First-principles data

formula  symmetry  system  theory  result
fluorite CdF2  Fm-3m  -1.5% uniaxial strain along [111]  PBEsol  energy difference ΔE with respect to the unstrained lattice 0.668 meV per atom; stress along the uniaxial loading direction (positive for tension) -0.917 GPa
gamma-GaSe  R3m  +4.5% shear strain between [11-20] and [1-100]  r2SCAN+D3(BJ)  energy difference ΔE with respect to the unstrained lattice 6.037 meV per atom; shear stress 1.751 GPa
Mg2Hg2Se3Te  P-4m2  (100)-plane biaxial strain: -1.6%  LDA  energy difference ΔE with respect to the unstrained lattice 3.127 meV per atom; half-trace of the in-plane stress tensor (compression negative) -1.115 GPa
InB3N4  Cm  +1% biaxial strain in the (001) plane, other dimensions held  PBEsol  energy difference ΔE with respect to the unstrained lattice 3.521 meV per atom; half-trace of the in-plane stress tensor (compression negative) 6.915 GPa
In2NP  P3m1  +1.5% biaxial strain in the (0001) plane  HSEsol  energy difference ΔE with respect to the unstrained lattice 4.760 meV per atom; half-trace of the in-plane stress tensor (compression negative) 2.487 GPa
Zr2HfC3  P3m1  (0001)-plane biaxial strain: -0.8%  r2SCAN  energy difference ΔE with respect to the unstrained lattice 1.613 meV per atom; half-trace of the in-plane stress tensor (compression negative) -2.007 GPa
orthorhombic CdP2  -  uniaxial strain ε = -0.5% along [010]  PBEsol+D3(BJ)  energy difference ΔE with respect to the unstrained lattice 0.120 meV per atom; stress along the uniaxial loading direction (positive for tension) -0.287 GPa
ZnMgSe2  P-4m2  under +0.75% shear between [100] and [001]  PET-MAD-S 1.6 (machine-learned potential)  energy difference ΔE with respect to the unstrained lattice 0.200 meV per atom; shear stress 0.292 GPa
Sn2InPtBa  Imm2  (001)-plane biaxial strain: -1.6%  PET-OMAD-S (machine-learned potential)  energy difference ΔE with respect to the unstrained lattice 3.017 meV per atom; half-trace of the in-plane stress tensor (compression negative) -1.153 GPa
Al4GaP2As3  I-4m2  uniaxial strain ε = -0.75% along [110]  LDA  energy difference ΔE with respect to the unstrained lattice 0.316 meV per atom; stress along the uniaxial loading direction (positive for tension) -0.619 GPa
tetragonal scheelite BiVO4  I41/a  +1.5% biaxial strain in the (110) plane  r2SCAN+rVV10  energy difference ΔE with respect to the unstrained lattice 3.743 meV per atom; half-trace of the in-plane stress tensor (compression negative) 3.118 GPa
MgCdZn2S4  I-42m  -0.75% uniaxial strain along [110]  rMS-RPBEl  energy difference ΔE with respect to the unstrained lattice 0.341 meV per atom; stress along the uniaxial loading direction (positive for tension) -0.592 GPa